At the LAK level, rhombohedral YLaO<sub>3</sub> (R-3) shows a calculated E<sub>g</sub>^dir of 4.931 eV.
At the vdW-DF-cx level, Mg2ZnN2 (I4/mmm) (-1.2% biaxial strain in the (100) plane) shows a calculated E<sub>g</sub>^dir of 0.371 eV.
At the M06-SX level, orthorhombic BiLi<sub>4</sub>K<sub>2</sub>Sb (Pmm2) shows a calculated E<sub>g</sub>^dir of 1.028 eV.
At the DD-r²SCANH level, orthorhombic TaTlLiKSe<sub>4</sub> (I222) shows a calculated E<sub>g</sub>^dir of 3.350 eV.
At the r²SCAN+D3(BJ) level, monoclinic GaBr (C2/m) (on the lattice of GaCl) shows a calculated E<sub>g</sub>^dir of 0.729 eV.
At the PBEsol0 level, trigonal Zn<sub>4</sub>Cd<sub>2</sub>S<sub>3</sub>Te<sub>3</sub> (P3m1) shows a calculated E<sub>g</sub>^dir of 1.351 eV.
At the r²SCANh level, trigonal RhCdTlF<sub>6</sub> (P312) shows a calculated E<sub>g</sub>^dir of 3.714 eV.
According to HSE06, ZnHg2SSe2 (Cmc21) (on the lattice of CdHg2SSe2) has a calculated E<sub>g</sub>^dir of 0.586 eV.
According to HSE06, rhombohedral GaInMgO<sub>4</sub> (R3m) (-3% biaxial strain in the (0001) plane, other dimensions held) has a calculated E<sub>g</sub>^dir of 4.269 eV.
At the HSE06 level, rhombohedral ordered GaP<sub>0.6</sub>Sb<sub>0.4</sub> (R3m) (+1.6% uniaxial strain along [11-20], other dimensions held) shows a calculated E<sub>g</sub>^dir of 0.297 eV, an E<sub>strained</sub> − E<sub>unstrained</sub> of 2.826 meV per atom and a uniaxial normal stress (compression negative) of 2.291 GPa.
According to HSE06, Cd3Zn2Se3STe (Cm) (+2% uniaxial strain along [010], other dimensions held) has a calculated E<sub>g</sub>^dir of 1.362 eV, an E<sub>strained</sub> − E<sub>unstrained</sub> of 2.673 meV per atom and a uniaxial normal stress (compression negative) of 1.571 GPa.
According to TPSSh, monoclinic GeS<sub>2</sub> (P2<sub>1</sub>/c) (on the lattice of SiS2) has a calculated E<sub>g</sub>^dir of 3.244 eV.
At the PBE0+SOC level, MgHfO3 (C2/m) shows a calculated E<sub>g</sub>^dir of 5.573 eV.
At the PBEsol level, rhombohedral ordered Cd<sub>0.5</sub>Zn<sub>0.5</sub>Se<sub>0.5</sub>Te<sub>0.5</sub> (R3m) (-0.8% biaxial strain in the (10-10) plane) shows a calculated E<sub>g</sub>^dir of 0.623 eV.
According to HSE06, tetragonal TaNaLi<sub>2</sub>S<sub>4</sub> (P-42m) (+4.5% biaxial strain in the (001) plane) has a calculated E<sub>g</sub>^dir of 4.382 eV.
According to B1WC, tetragonal ordered PbS<sub>0.2</sub>Se<sub>0.6</sub>Te<sub>0.2</sub> (I4mm) (-2.25% uniaxial strain along [001]) has a calculated E<sub>g</sub>^dir of 0.807 eV.